First-principles data

| crystal | system | theory | remark | potential energy relative to the slab at rest and the projectile at infinity [eV] |
|---|---|---|---|---|
| a-Si$_{3}$N$_{4}$ with F and NH after structural rearrangement | one impact of a neutral 5 eV H atom, normal incidence, aimed 0.1 Å from the highest Si atom, on a line passing 0.69 Å from an F 0.6 Å above the top and 0.10 Å from an Si 0.8 Å below the top, slab at 0 K, at the moment of greatest force on the projectile | RPBE on r2SCAN geometries | not checked against measurements; one trajectory, not a mean; a learned potential made the glass | 3.91 |